Crystal & Space group & Case & Functional & Remark & Result & observed \\
\hline
Ta5Pd & P4/mmm & (110) surface, 7.0 Å film & r2SCAN meta-GGA & - & mean nearest-neighbor separation 2.754 Å; slab thickness between the outermost nuclei 4.599 Å; smallest interatomic separation 2.701 Å & - \\
IrCo2Ga & F-43m & (110) surface, 8.2 Å film & vdW-DF & - & density of electronic states g(E) within roughly 0.2 eV on either side of the Fermi level 1.276 states/eV per atom; spin polarisation near the Fermi level -64.86 %; largest single-site spin moment (m_max) 1.846 μB & - \\
BaPtTeO6 & P312 & (11-20) surface, 5.3-Å-thick slab & HISS & doubtful: the cells may differ in a second way, such as a distortion that only some of them made, so their differences needn't come from the stated change & IP 7.68 eV & - \\
Ca5MgS6 & C2/m & (010) surface, 11.8 Å film & HSE06 hybrid DFT & - & specific surface energy 0.93 J/m² & - \\
MgHgZn2Te4 (magnesium mercury zinc telluride) & I-4 & Ga_Hg center, site fraction 1/4 & HSE06 hybrid DFT & doubtful & calculated max. energy gap near EF 1.070 eV; net spin magnetic moment per cell 0.500 μB; largest single-site spin moment (m_max) 0.137 μB & - \\
manganese & Cmcm & (001) surface, 13.1-Å-thick slab & HSE06 hybrid DFT & doubtful & calculated band-gap energy 0.00 eV & bulk Mn (phase not stated): band gap = 0 eV (a metal, no gap) \\
RaSr3S4 (radium strontium sulfide) & Cmmm & Sr_i^{0} center, simulation box of 32 atoms & r2SCAN meta-GGA & - & maximum change in position of a host atom 0.442 Å & - \\
CdZn3Sn2O8 (cadmium zinc tin oxide) & R-3m & Cd_Zn^{0} center, simulation box of 28 atoms & r2SCAN meta-GGA & - & mean radial displacement of the defect's first coordination shell (positive outward) 0.118 Å; maximum change in position of a host atom 0.142 Å & - \\
intermetallic Mo5RuPtAl & Pmm2 & - & r2SCAN meta-GGA & - & density of electronic states g(E) within roughly 0.4 eV on either side of the Fermi level 0.581 states/eV per atom & - \\
Mg2Cd2Se3Te & R3m & (11-20) surface, 8.7-Å-thick slab & r2SCAN meta-GGA & - & electron affinity 3.68 eV & - \\
Al3B4N6As & R3m & - & r²SCAN+SOC & - & formation energy from the elements -0.81 eV atom⁻¹ & - \\
CoPd3 & P4/mmm & (110) surface, 7.6 Å film & r2SCAN meta-GGA & - & specific surface energy 1.73 J/m² & - \\
WMo3S6Te2 & Pm & Fe_Mo center (site 1 of 3), site fraction 1/6 & mBEEF & - & net spin magnetic moment per cell 2 μB; largest single-site spin moment (m_max) 2.487 μB & - \\
ZrTi2WN2 & Amm2 & (010) surface, 10.4 Å film & r2SCAN meta-GGA & - & density of electronic states g(E) within roughly 0.2 eV on either side of the Fermi level 0.672 states/eV per atom & - \\
Al7P4As3 & R3 & Si substituting for P (site 2 of 2), 1 in 12 & HSE06 hybrid DFT & - & calculated max. energy gap near EF 1.819 eV; calculated HOMO-LUMO energy gap ΔEHL 0.000 eV & - \\
HfZr3N2 & Cmmm & neutral N vacancy (site 3 of 3), 24-atom cell & r2SCAN meta-GGA & - & density of electronic states g(E) within roughly 0.4 eV on either side of the Fermi level 0.528 states/eV per atom & - \\
La4Ni3Pt3Mn2Si8 & C2 & - & N12 & - & magnetic moment 0.24 μ_B/atom & - \\
Zr3S3Se2Te & P3m1 & Sb_Zr center (next to 6 S), site fraction 1/12 & TM & - & density of electronic states g(E) within roughly 0.4 eV on either side of the Fermi level 0.152 states/eV per atom & - \\
MgRhSb & F-43m & Sn substituting for Mg, 1 in 8 & PET-MAD-S 1.6 (machine-learned potential) & - & substitutional energy -0.09 eV & - \\
intermetallic NbMo11Al4 & Amm2 & Nb_Mo^{0} center (site 1 of 6), simulation box of 32 atoms & mTASK & - & density of electronic states g(E) within roughly 0.4 eV on either side of the Fermi level 0.347 states/eV per atom & - \\
SrBeAsH & P3m1 & (11-20) surface, 4.0-Å-thick slab & r²SCAN+D3(BJ) & - & electron affinity 2.36 eV & - \\
intermetallic VCr2Fe6 & Immm & - & r2SCAN meta-GGA & doubtful & density of electronic states g(E) within roughly 0.4 eV on either side of the Fermi level 0.764 states/eV per atom; spin polarisation near the Fermi level -35.38 %; largest single-site spin moment (m_max) 2.710 μB & - \\
LaPtAs (lanthanum platinum arsenide) & P63/mmc & Pt_As^{0} center, simulation box of 36 atoms & MS1 & - & density of electronic states g(E) within roughly 0.4 eV on either side of the Fermi level 0.324 states/eV per atom & - \\
In4P3As & R3m & (11-20) surface, 4.2 Å film & HSE06 hybrid DFT & - & calculated minimum direct energy gap 2.483 eV & - \\